First-principles data

m-zirconia, substitutional Si impurity at the Zr site neighboring a substitutional Si impurity at the Zr site, charge +1, spin 1/2, about C1 symmetry, nucleus: Si with 6 O at 1.77 to 1.90 Å, part of the defect, 5.01 Å from the atom with the most spin | DD-PBE0 on HSE06 geometries | N↑ − N↓ in the atom's Voronoi cell: 0.000 electrons
MgSe$_{2}$Zn (space group P$\bar{4}$m2), substitutional Ag impurity at the Zn site, alloy with ordered site occupancies | DD-RSH-CAM (remark: a charge may not be stable; a lower state may be missing; a further charge may be stable; this method missed its lab check) | q$_{max}$ (stable charge states): 2 e
Ni$_{2}$Si (dinickel silicide) (space group Pnma), Br interstitial migration, Br on the Si site with that atom kicked out in the ground state, along the fastest diffusion direction, [001] | PBEsol + harmonic transition-state theory on rescaled r²SCAN geometries and vibrations (remark: not checked against measurements; the whole cell distorts with the interstitial, so it may depend much on the cell's size; the small cell strains the interstitial, raising its energy; the small cell strains the saddle, raising its energy; the whole cell distorts at a saddle, so it may depend much on the cell's size; one saddle of the network is mostly a move of host atoms, with an assumed prefactor; an unconverged hop may be higher; a lower path may have been missed; most of the impurity would be trapped at vacancies, so a measured diffusivity would be lower) | common logarithm of the diffusion constant in m² s⁻¹ at 100 °C: -18.8 | common logarithm of the diffusion constant in m² s⁻¹ at 400 °C: -13.6 | common logarithm of the diffusion constant in m² s⁻¹ at 800 °C: -11.2 | effective activation energy of diffusivity, −k$_{B}$ d(ln D)/d(1/T), at 400 °C: 0.86 eV | common logarithm of the diffusion frequency factor D₀ in m²/s at 400 °C: -7.2
C on O's site with added H near the interface of amorphous HfO2 on amorphous InGa3Zn2O8, 0.1 Å into the amorphous HfO2 from interface 1 | hybrid DFT (HSE06) (remark: one site in one model; its depth differs with its charge) | total spin magnetization in charge state +4: 1 Bohr magnetons | Hirshfeld spin moment of the C atom carrying the most spin, charge state +4: 0.37 Bohr magnetons
Si–N bond cleavage by aqueous H$_{2}$PO$_{4}$⁻ in the silicon nitride cluster model Si(NH$_{2}$)(OH)$_{2}$-NHSiH$_{3}$, with 3 extra explicit water molecules and 1 M etchant, via an associative route | LC-ωPBE-D3(BJ)/SMD//B3LYP-D4 (remark: this method missed its lab check; the change with temperature is unreliable; probably overstates the barrier, as another protonated group would leave first; ωB97M-V's Si-N barriers are far below those from measured etch rates) | base-10 logarithm of the per-bond Eyring rate in s⁻¹ at 80 °C and an etchant concentration of 1 mol L⁻¹: 6.7 | base-10 logarithm of the per-bond Eyring rate in s⁻¹ at 160 °C and an etchant concentration of 1 mol L⁻¹: 7.1
Mo(110)/bcc-Ta(110) (coincidence interface, interfacial solute: Sn), solute on the most open Mo site, 0.63 nm² per solute atom, 9:8 surface-cell match, 19.5° rotation, Ta strain 1.1% and 1.1% | DFT (r2SCAN) (remark: not checked against measurements; an idealized interface, with no sites tried inside the Ta; an atom of the conductor has entered the other material) | E$_{seg}$ relative to a substitutional site in bulk Mo (negative if bound): 0.00 eV
Cr segregated to the coincidence interface between Ru(0001) and Si-terminated 3C-SiC(111), 0.76 nm² of interface per solute atom, surface cell ratio 4:3, relative rotation 30°, residual SiC strain 1.4% / 1.4% | RPBE (remark: the same calculation in r2SCAN missed its lab check; an idealized interface, with no sites tried inside the SiC; includes a transfer of charge that parted faces wouldn't have) | Rice-Wang change in work of separation per solute atom, solute on the SiC fracture surface (negative if embrittling): 0.23 eV
bare diamond(001)-2×1, neutral Sn atom on C's site, in-plane supercell area 1.01 nm² | HSE06-D3(BJ)//r²SCAN+rVV10 (remark: r2SCAN+rVV10 missed its lab check; includes a rearrangement of the surface; its electronic state is in doubt; other bonds change too) | E(layer 2) − E(layer 9): -9.12 eV